Computed values

trigonal Ti<sub>2</sub>W<sub>2</sub>AlC<sub>3</sub> in P3m1 was studied in PET-OMat-S (machine-learned potential), where its formation energy equals -0.43 eV/atom. hexagonal diamond Si in P63/mmc (-2.25% biaxial strain in the (0001) plane, other dimensions held) was studied in SCC-DFTB (tight binding), where its energy relative to the unstrained cell equals 16.40 meV/atom and its mean in-plane stress, positive in tension equals -5.990 GPa. Within GW (G₀W₀@PBE), hexagonal Ca<sub>2</sub>SbH in P-6m2 (under an applied pressure of 6 GPa) is found to have a computed smallest direct gap of 2.904 eV. monoclinic In<sub>2</sub>GeSiO<sub>7</sub> in Cm (-0.75% (001) biaxial strain) was studied in LDA, where its computed smallest direct gap equals 2.450 eV. Within LDA, rhombohedral Zn<sub>2</sub>SnGeO<sub>6</sub> in R3 (-1% [0001] uniaxial strain) is found to have a volume of 10.3 Å³/atom. Ge3Si in P-6m2 (+2% uniaxial strain along [0001], other dimensions held) was studied in HSE06, where its computed smallest direct gap equals 1.009 eV. Within PBEsol, tetragonal PrCoMnSi<sub>2</sub> in I-4m2 is found to have a volume of 14.8 Å³/atom. Within PBEsol, rock-salt PbSe (remark: without LO-TO splitting) is found to have a highest zone-center phonon frequency of 56 cm-1. Experimentally, it has a zone-centre TO phonon of 5.5 meV (rock-salt). Within PBE, tetragonal Bi in P4/nmm (under an applied pressure of 4.5 GPa) is found to have a density of states within about 0.2 eV of the Fermi level of 0.521 states/eV per atom and a mean Fermi velocity of 13.69 10⁵ m/s. TiZrN2 in P-6m2 was studied in LDA, where its density of states within about 0.2 eV of the Fermi level equals 0.263 states/eV per atom and its mean Fermi velocity equals 5.396 10⁵ m/s. Within r2SCAN, BaCu2PAs in P4mm (remark: doubtful) is found to have a density of states within about 0.2 eV of the Fermi level of 0.629 states/eV per atom. orthorhombic Ca2Si in Pnma was studied in r2SCAN, where its computed smallest direct gap equals 0.406 eV. In experiments on it, the band gap is 0.9 eV (298 K). orthorhombic TiGaSb in Fdd2 was studied in LDA (remark: doubtful: it includes the strain energy of another functional's geometry), where its formation energy equals -0.40 eV/atom. cubic Na<sub>3</sub>SbS<sub>4</sub> (-1% [111] uniaxial strain) was studied in WC, where its computed band gap equals 1.81 eV. Within PBE, tetragonal NbP in I4<sub>1</sub>md (+3% (110) biaxial strain) is found to have a strain normal to the (110) plane of -1.215 %. tetragonal Pb<sub>2</sub>HfTiO<sub>6</sub> in P4mm was studied in SCAN (remark: doubtful), where its mean electron effective mass equals 0.49 m_e. orthorhombic SrPbCuO<sub>3</sub> in Imm2 was studied in LDA, where its density of states within about 0.2 eV of the Fermi level equals 0.124 states/eV per atom. Within SevenNet-l3i5 (machine-learned potential), monoclinic ScTaO<sub>4</sub> in P2<sub>1</sub>/c is found to have a volume of 12.2 Å³/atom. monoclinic Mo<sub>4</sub>S<sub>4</sub>Se<sub>3</sub>Te in Pm was studied in GFN1-xTB (tight binding) (remark: doubtful: it relaxed to a cell whose proportions differ from the given one's by over 8%; without LO-TO splitting), where its highest zone-center phonon frequency equals 373 cm-1. Within Tersoff (force field), β-tridymite SiO<sub>2</sub> in P6<sub>3</sub>/mmc (-3% [1-100] uniaxial strain) is found to have an energy relative to the unstrained cell of 3.993 meV/atom and a uniaxial stress, positive in tension of -2.345 GPa. Within GFN1-xTB (tight binding), rhombohedral ordered Sn<sub>0.25</sub>Si<sub>0.75</sub> in R3m (-3% [0001] uniaxial strain) (remark: without LO-TO splitting) is found to have a highest zone-center phonon frequency of 484 cm-1. Within GLLB-SC, rhombohedral TiSiC<sub>2</sub> in R3m is found to have a mean electron effective mass of 0.88 m_e. tetragonal LaYAl<sub>2</sub>O<sub>6</sub> in I-42m (-1.6% [100] uniaxial strain) was studied in PBEsol, where its energy relative to the unstrained cell equals 2.706 meV/atom and its uniaxial stress, positive in tension equals -5.127 GPa. orthorhombic ScTaAl<sub>2</sub> in Pmn2<sub>1</sub> (-1% (001) biaxial strain) was studied in PBE, where its density of states within about 0.2 eV of the Fermi level equals 0.639 states/eV per atom.